MnMoHf (Imma); r2SCAN; volume: 16.5 Å³/atom
RuSr$_3$O$_5$ (C2/c); r2SCAN; volume: 14.7 Å³/atom